Simulation summary

formula & symmetry & system & method & remark & result \\
\hline
K$_6$NbSbSe$_8$ & R3 & - & PET-OMat-S (machine-learned potential) & - & bulk modulus K 14 GPa \\
AuCu3-type Sn$_3$Y & Pm$\bar{3}$m & - & PBE & - & DOS within ~0.4 eV of E$_F$ 0.507 states/eV per atom \\
Al$_2$GaSb$_3$ & - & (11$\bar{2}$0)-cut slab, thickness ≈ 9 Å, indexed as {110} in the underlying cubic cell, As substituted for the outermost Sb & PBE & - & ionisation energy 4.92 eV \\
ordered Cs$_{0.5}$K$_{0.5}$Br & P$\bar{3}$m1 & - & PBEsol & - & lattice parameter along the a axis 4.708 angstrom; lattice parameter c 8.375 angstrom; density 3.427 g/cm3; average nearest-neighbor distance ⟨d$_{NN}$⟩ 3.375 angstrom; shortest nearest-neighbor distance 3.315 angstrom \\
(10$\bar{1}$0)-oriented PtSeTe surface & P$\bar{3}$m1 & 13.6 Å thick & PBE & - & DOS within ~0.2 eV of E$_F$ 0.347 states/eV per atom \\
ordered In$_{0.5}$Al$_{0.5}$Sb & R3m & Sn substituting for Sb (next to 3 Al and 1 In), substitution level 1/14 & PBEsol & - & lattice parameter along the a axis 4.467 angstrom; lattice parameter c 22.10 angstrom; average bond length at the dopant site (4 nearest neighbors) 2.690 angstrom; volume change per atom -0.131 % \\
(11$\bar{2}$0)-oriented CdClNZn surface & R3m & 5.2 Å thick & PBE+D3 & doubtful: it includes the strain energy of another functional's geometry & surface energy γ 0.73 J/m² \\
HfO$_8$SiSn$_2$ & P$\bar{1}$ & - & PBE & - & density 7.551 g/cm3; average nearest-neighbor distance ⟨d$_{NN}$⟩ 1.916 angstrom; lattice parameter along the a axis 4.978 angstrom; b-axis lattice constant 5.022 angstrom; lattice parameter c 5.054 angstrom; mean Sn–neighbor distance (6 nearest neighbors) 2.103 angstrom \\